Computed values

Task: estimate the r2SCAN on HSE06 geometries result for Ge on Zr's site next to Ge on Zr's site in monoclinic ZrO2 in P21/c (charge +1, spin 1/2, about Ci symmetry, nucleus: Zr with 7 O at 2.05 to 2.30 Å, 4.52 Å from the atom with the most spin, mean of 2 alike).
Answer: quadrupolar coupling constant of ⁹¹Zr -26.7 MHz and integrated spin magnetization in the atom's Voronoi volume 0.000 electrons